DFT results

We ran r2SCAN meta-GGA on SrSeO3 [Pnma] and found that its Fröhlich α (electrons) is 7.03, its Fröhlich coupling constant α for holes is 8.19 and its average ħω_LO is 38 meV.

When Ni3TeO8 [P2] is calculated with r2SCAN+U, the averaged Ni self-IFC is 328 N/m, the averaged Te self-IFC is 608 N/m and the averaged O self-IFC is 219 N/m.

We ran r2SCAN meta-GGA on Zr3ZnN [Cmcm] and found that its phonon cut-off frequency ν_max is 522 1/cm, its first moment of the normalized phonon density of states is 229 1/cm, its θ_D (from mean phonon frequency) is 439 K, its largest phonon DOS gap is 178 1/cm, its zero-point energy correction is 42.6 meV/atom and its specific heat at constant volume at 298 K is 0.313 kJ/(kg K).

We ran HSE06 hybrid DFT on holes in TlErS2 [R-3m] and found that its Seebeck coefficient at room temperature and a carrier concentration of 1e+18 cm⁻³ is 369 μV/K, its Seebeck coefficient at room temperature and a carrier concentration of 1e+19 cm⁻³ is 182 μV/K and its Seebeck coefficient at room temperature and a carrier concentration of 1e+20 cm⁻³ is 55 μV/K.

We ran r2SCAN meta-GGA on CaCu2GeS4 [I-42m] (remark: signs depend on the cell's orientation) and found that its electro-optical coefficient r41 is 3.45 pm/V and its electro-optical coefficient r63 is 1.44 pm/V.

When electrons in Ca3Ga3SbSi2O14 [P321] is calculated with HSE06 + spin-orbit coupling, the Seebeck coefficient at room temperature and a carrier concentration of 1e+18 cm⁻³ is -391 μV/K, the Seebeck coefficient at room temperature and a carrier concentration of 1e+19 cm⁻³ is -201 μV/K and the Seebeck coefficient at room temperature and a carrier concentration of 1e+20 cm⁻³ is -63 μV/K.

We ran r2SCAN+rVV10 and HSE06 on CuV2F12 [P-1] and found that its centre of the most intense infrared absorption band is 717 1/cm, its absolute infrared intensity of the most intense band is 1133 km/mol, its total IR intensity is 6353 km/mol and its highest longitudinal-optic (LO) polar mode frequency is 830 1/cm.

We ran r2SCAN meta-GGA on AgIn(SeO4)2 [C2/m] and found that its highest longitudinal-optic (LO) polar mode frequency is 960 1/cm.

When o-SiP is calculated with r2SCAN + spin-orbit coupling, the electrical conductivity per relaxation time σ/τ of the undoped material at 900 K is 0.0019 ×10¹⁸ per Ω m s.

We ran r2SCAN meta-GGA on Ho3CuSiS7 [P63] and found that its highest electromechanical coupling k² in the thickness-shear mode is 18.9 %, its thin-film piezo coefficient e31f (max.) is 1.49 C m⁻² and its maximum energy harvesting figure of merit is 12.5 GPa.

We ran HSE06 + spin-orbit coupling on electron carriers in Sr2ZrO4 [Pbam] and found that its Seebeck coefficient at 600 K and a carrier concentration of 1e+18 cm⁻³ is -553 μV/K, its Seebeck coefficient at 600 K and a carrier concentration of 1e+19 cm⁻³ is -356 μV/K, its Seebeck coefficient at 600 K and a carrier concentration of 1e+20 cm⁻³ is -173 μV/K and its Seebeck coefficient at 600 K and a carrier concentration of 1e+21 cm⁻³ is -58 μV/K.

When BaAuGa [P213] is calculated with r2SCAN meta-GGA, the phonon cutoff energy is 25 meV.